{"formula": "gaseous CF3OCH3", "case": "name: methyl trifluoromethyl ether", "xc": "ωB97X-D3(BJ)", "distance between bonded carbon and hydrogen atoms [Å]": 1.091, "length of the shortest C-O bond [Å]": 1.339, "length of the longest C–O bond [Å]": 1.435, "length of the shortest C-F bond [Å]": 1.329, "length of the longest C–F bond [Å]": 1.349}
{"formula": "amorphous In-Ga oxide (In:Ga = 1:1)", "case": "O atom (bonded to 3 In and 1 Ga; 2.82 Å from the defect) at an O vacancy holding one H (charge -1; as H on metal; the missing O was bonded to 1 In and 2 Ga; nearest metals Ga at 1.9 Å, Ga at 2.1 Å, In at 2.2 Å, In at 3.5 Å and Ga at 3.7 Å)", "xc": "r²SCAN", "remark": "not checked against measurements; a learned potential made the glass; metals trap two of the electrons, and in HSE06 such forms are almost never as stable as charge +1; without the cell's charged background, about 0.2 eV higher per unit of positive charge; with the core hole its sign may differ", "ΔEB(O 1s, initial state) with respect to the pristine-film O average [eV]": 0.73, "initial-state chemical shift of the O 1s XPS binding energy from the same atom's defect-free value [eV]": -0.07}
{"formula": "BuPO3H2 adsorbed on 4H-SiC(0001), with one OH on each top Si atom", "case": "non-dissociative adsorption, θ = 0.56 nm⁻²", "xc": "RPBE-D3//r2SCAN+rVV10", "remark": "not checked against measurements; an idealized termination", "Ead (negative values indicate attraction to the surface) [eV]": -0.87}
{"formula": "amorphous In-Zn oxide (In:Zn = 1:3)", "case": "O atom (neighbours Zn at 1.93 Å (which has 4 O), Zn at 1.94 Å (4 O), Zn at 1.97 Å (4 O), Zn at 1.97 Å (4 O); 2.82 Å from the defect) at an O vacancy (charge 0; the missing O was bonded to 1 In and 3 Zn; nearest metals Zn at 1.7 Å, In at 1.9 Å, Zn at 2.1 Å, Zn at 2.4 Å and Zn at 3.2 Å), 1 eV broadening, energy scale calibrated to ZnO's measured peak", "xc": "r2SCAN with half a core hole", "remark": "such values missed their lab check; a learned potential made the glass; it may ionize in a larger cell", "E_onset (O K-edge, σ = 0.25 Mb) [eV]": 532.31, "centroid energy of the O K-edge absorption spectrum between 528 and 548 eV [eV]": 539.10, "O K-edge XAS peak position (1st of 3 peaks) [eV]": 534.5, "photon energy of O K-edge absorption peak 2 of 3 [eV]": 537.3, "O K-edge absorption peak energy (3rd of 3 peaks) [eV]": 543.1}
{"formula": "electron-impact fragmentation of SbO2Br gas into the cation SbOBr⁺ and the atomic anion O⁻", "xc": "B2GP-PLYP-D3(BJ)//ωB97X-D3(BJ)", "remark": "not checked against measurements", "Eth (thermochemical, 0 K) [eV]": 10.78}
{"formula": "gaseous FeCpCl(CO)2⁺", "case": "cation of: dicarbonylchloro(cyclopentadienyl)iron", "xc": "ωB97M-V//ωB97X-D3(BJ)", "spin multiplicity of the ground state": 2}
{"formula": "gas-phase dissociation InMe2(NiPr2)⁺ → InMe(NiPr2)⁺ + CH3", "xc": "ωB97M-V//ωB97X-D3(BJ)", "remark": "not checked against measurements", "energy of dissociation at 0 K [eV]": 1.66}
{"formula": "CrB-type zirconium monosilicide", "case": "DFT-r2SCAN optimised structure, c0 < a0 < b0", "xc": "LAK", "average carrier speed at the Fermi level [×10⁵ m/s]": 6.46}
{"formula": "the second intermediate in the aqueous oxidation of the Ge-Ge bond of GeH(GeH3)(OH)-GeH3 (a cluster model of germanium) by peracetic acid", "case": "3 further explicit waters, etchant at 1 mol/L, multistep oxidation; at this point: adduct", "xc": "ωB97M-V/SMD//B3LYP-D4", "Wiberg bond index (WBI) for the Ge-Ge bond to the departing group": 0.97, "intrinsic atomic orbital (IAO) charge on the Ge center [e]": 0.52, "IAO charge on the leaving Ge [e]": 0.29}
{"formula": "orthorhombic nickel monosilicide (NiSi)", "sg": "Pnma", "case": "vacancy-assisted cobalt migration, Ni sublattice, paired with V_Ni, lattice parameters b < a < c", "xc": "optB86b-vdW on r2SCAN geometries", "local magnetic moment on Co in the transition state [μB]": 0.0}
{"formula": "rutile SnO2", "sg": "P42/mnm", "case": "vacancy of Sn, charge -3, spin 1/2, about C1 symmetry, nucleus: Sn with 6 O at 2.04 to 2.08 Å, 3.97 Å from the atom with the most spin", "xc": "r2SCAN on HSE06 geometries", "remark": "the isotropic part lacks core polarization", "¹¹⁹Sn isotropic hyperfine parameter [MHz]": 32.1, "¹¹⁹Sn dipolar hyperfine coupling T (A∥ = a_iso + 2T) [MHz]": -0.38}
{"formula": "substitutional P at one S site next to a vacant S site in the same S plane of freestanding single-layer 2H-WS2", "xc": "rev-vdW-DF2", "favored charge state with the Fermi energy at the gap centre [e]": -1}
{"formula": "bare Co(0001) substrate", "case": "ordered monolayer of the alkyne C10H18 (R-C≡CH → RCC* + ½ H2, R = octyl), 4.76 molecules/nm², 1 per cell", "xc": "optB88-vdW on rev-vdW-DF2 geometries", "remark": "not checked against measurements", "reaction energy per molecule relative to the uncoated surface and gas-phase molecules (negative = favorable) [eV]": -2.74}
{"formula": "bond cleavage in adsorbed HCHO yielding CH2* + O* on the Mo/Si termination of tetragonal MoSi2(110)", "xc": "rev-vdW-DF2", "dTS(C-O), breaking bond [Å]": 1.95, "abs(ν_imag) at the TS, rigid slab [cm^-1]": 419, "net Bader charge on the adsorbate in the activated complex [e]": -1.48, "ZPVE correction to the forward barrier height [eV]": -0.06}
{"formula": "Si28B6P4O75 glass (a borophosphosilicate with Si, B and P in the atomic proportions 14:3:2)", "case": "one NH3 molecule, single-cell bottleneck in a ring containing 9 silicon, 1 phosphorus and 10 oxygen atoms, center-to-nearest-atom distance 2.12 Å in the pristine glass, closest approach 1.93 Å between H and O", "xc": "r2SCAN+rVV10", "remark": "the glass is a bond-switching model; a lower path may be missing", "diffusion jump length λ [Å]": 3.4, "net displacement of the most displaced host atom in the barrier-crossing event [Å]": 0.8, "single-hop migration barrier from the shallower site (coarser settings) [eV]": 0.80, "ΔE‡ for that one hop from the deeper to the shallower site (coarser settings) [eV]": 0.85}
{"formula": "T-phase (P4mm) PbTiO3 (001) layer between two grounded Ir (001) contacts", "case": "17 cation planes thick, ending in PbO, fcc Ir strained to fit the film, abrupt single-domain model, planes counted from the interface that the polarization points away from", "xc": "r2SCAN+rVV10", "remark": "not checked against measurements", "average cation Bader charge in cation layer 13 [e]": 1.42, "average cation Bader charge in cation layer 14 [e]": 2.28, "average cation Bader charge in cation layer 15 [e]": 1.43, "average cation Bader charge in cation layer 16 [e]": 2.28, "average cation Bader charge in cation layer 17 [e]": 1.10}